Q: What does transition-state theory on rev-vdW-DF2//r²SCAN+rVV10 give for the reaction O-[C4H12NSi]* + MoO2Cl2 → O-MoOCl2(O[C4H12NSi])* at a full inhibitor layer of bis(dimethylamino)dimethylsilane (bound by SiMe2(NMe2)2 + H* → SiC4H12N* + C2H7N; 2.1 per nm²), less one molecule per cell, on non-crystalline SiO₂ with 4.1 surface OH groups per square nanometer (1.45 nm² cell, gas at 10 Pa) (remark: not checked against measurements; from a constrained structure, not a true saddle; one patch of a glass that a learned potential made; the product can fall back, so it assumes a further step that takes 1 s; the reference layer relaxed to a lower form; the slab has a lower form; with estimated vibrations)?
A: The log10 of the net rate per site in s⁻¹, ignoring competing reactions (250 °C) is -11.7, the log10 of the net rate per site in s⁻¹, ignoring competing reactions (400 °C) is -12.1 and the log10 of the net rate per site in s⁻¹, ignoring competing reactions (550 °C) is -12.4.

Q: What does transition-state theory on r²SCAN+rVV10 give for the reaction O-H* + HfCl4 → O-HfCl3* + HCl at a full inhibitor layer of ethanethiol (bound by EtSH + OH* → C2H5S* + H2O; 3.3 per nm²) on non-crystalline HfO₂ with 6.7 surface OH groups per square nanometer (1.19 nm² cell, gas at 10 Pa) (remark: not checked against measurements; from a constrained structure, not a true saddle; one patch of a glass that a learned potential made; the separated products may be too high; with estimated vibrations)?
A: The log10 of the net rate per site in s⁻¹, ignoring competing reactions (150 °C) is 4.1, the log10 of the net rate per site in s⁻¹, ignoring competing reactions (250 °C) is 4.1 and the log10 of the net rate per site in s⁻¹, ignoring competing reactions (350 °C) is 4.0.